crystal, symmetry, system, theory, remark, result
Sr3P2, P-3m1, "(10-10) surface, 13.2 Å film", mBEEF, -, electron affinity 3.4 eV
CuIr, -, "(110)-oriented film, thickness ≈ 8 Å, indexed as {110} in the underlying tetragonal cell, Ni substituted for the outermost Cu", PBEsol, -, density of states within about 0.2 eV of the Fermi level 1.619 states/eV per atom; spin polarisation near the Fermi level -3.57 %; largest spin moment on one atom 0.176 μB
GaZn₂Au, "P4/mmm, No. 123", "(110) surface plane, 9.8 Å thick layer", PBEsol, -, density of states within about 0.2 eV of the Fermi level 0.241 states/eV per atom
Pd₂Ru₂SbAs, "P4̄m2, No. 115", -, PBEsol, -, bulk modulus 182 GPa
TaPd6Cu5, Cmmm, "(010) surface, 11.8 Å film", r²SCAN+SOC, -, work function 4.6 eV
Sn₃Zr₂S₇Se₃, "Cm, No. 8", -, LDA, doubtful: it includes the strain energy of another functional's geometry, formation energy -0.9 eV/atom
K2CdGeSe4, -, "(100) film, about 8 Å thick (on the ordered crystal's own axes), with Te for the outermost Se", HISS+SOC, -, ionization energy 5.8 eV
Nb₃Se₄, "P6₃/m, No. 176", "(0001) surface plane, 8.6 Å thick layer", HSE06, doubtful, work function 4.3 eV
Ti2CSi, P63/mmc, -, PBEsol, -, density of states within about 0.4 eV of the Fermi level 0.377 states/eV per atom
Ta₂ZnO₆, "P4₂/mnm, No. 136", "Na substitutional on Ta, substitution level 1/8", HSE06, doubtful: it includes the strain energy of another functional's geometry, substitution energy 14.6 eV
AlRuMo, "I4mm, No. 107", "(110) surface plane, 4.2 Å thick layer", r2SCAN, -, density of states within about 0.2 eV of the Fermi level 0.804 states/eV per atom
AlInSrTe₄, -, "(100)-oriented film, thickness t ≈ 12 Å (ordered-cell indices)", LDA, -, electron affinity 4.6 eV
MoWNb₂, "F4̄3m, No. 216", "neutral Nb vacancy (next to 4 Nb and 4 W), 32 atoms/cell", r2SCAN, -, mean outward shift of the defect site's first shell of neighbours -0.076 Å; largest shift of a host atom 0.133 Å
NiPt₂, "I4₁/amd, No. 141", "(001) surface plane, 5.7 Å thick layer", r2SCAN, -, surface energy 2.4 J/m2
AlSc₅N₆, "Cmmm, No. 65", "(010) surface plane, 19.8 Å thick layer", vdW-DF3-opt2, doubtful: it includes the strain energy of another functional's geometry, surface energy 1.4 J/m2
Zn₄AuPtLa₂, "Amm2, No. 38", "Cu substitutional on Pt, substitution level 1/4", MS-PBEl, -, density of states within about 0.4 eV of the Fermi level 0.555 states/eV per atom
Ta3NbIr8, P1, -, OFR2, doubtful: it includes the strain energy of another functional's geometry, energy of mixing from TaIr2 and NbIr2 in the C2/m structure 0.136 meV/atom
MnMg₂I₆, -, two-dimensional crystal, HISS, -, electron affinity 2.6 eV
CoIr₃Si₂, "Pmc2₁, No. 26", -, PBEsol, -, bulk modulus 284 GPa
Fe₃Ce₂LaGe₉, "Fmm2, No. 42", -, r2SCAN, -, volume 18 Å³/atom
Ni₅ZrSc₄, "P4/mmm, No. 123", "(101) surface plane, 6.1 Å thick layer", PBEsol, -, density of states within about 0.2 eV of the Fermi level 0.829 states/eV per atom
NbTaSc₂O₈, "Immm, No. 71", "N substitutional on O (next to 2 Sc and 1 Ta), with 12.5% nitrogen", r2SCAN, doubtful: a reported test of magnetic order or of stability may not show what is said of it, mean distance from the doped site to its 3 nearest neighbours 2.110 Å
TaNbC2, R-3m, "neutral C vacancy (next to 6 Nb), 32-atom cell", r2SCAN, -, mean outward shift of the defect site's first shell of neighbours 0.069 Å; largest shift of a host atom 0.070 Å
SrN, C2/m, "(010) surface, 9.3 Å film", r2SCAN, -, density of states within about 0.2 eV of the Fermi level 0.479 states/eV per atom
Pd₈BaP₂, "C2/m, No. 12", -, PBEsol, -, elastic Debye temperature 297.2 K
PdSe2, Pa-3, "Co substituting for Pd, 25% Co", rev-vdW-DF2, -, lattice constant a 6.111 Å; mean distance from the doped site to its 6 nearest neighbours 2.407 Å; change in volume per atom -5.479 %
WMoSe2Te2, P-3m1, "Sb substituting for W, 1 in 6", mBEEF, doubtful: it includes the strain energy of another functional's geometry, substitution energy 3.2 eV
VTa₂O₆, "C2/m, No. 12", "(010) surface plane, 7.4 Å thick layer", TM, -, electron affinity 3.1 eV
Mo₂WZrS₈, "P6̄m2, No. 187", "Fe substitutional on Mo, substitution level 1/6", rVV10, -, substitution energy 2.7 eV
Li, "Immm, No. 71", -, r2SCAN, -, density of states within about 0.4 eV of the Fermi level 0.430 states/eV per atom
RhSb3Se4S4, C2/m, -, rev-vdW-DF2, -, density of states within about 0.4 eV of the Fermi level 0.399 states/eV per atom; energy of mixing from RhSb3S8 and RhSb3Se8 in the R-3m structure 4.530 meV/atom
PdPtHfMg, "F4̄3m, No. 216", "neutral Hf-on-Pt antisite, 32-atom cell, μi = μi(pure element)", AM05, doubtful: it includes the strain energy of another functional's geometry, formation energy 3.6 eV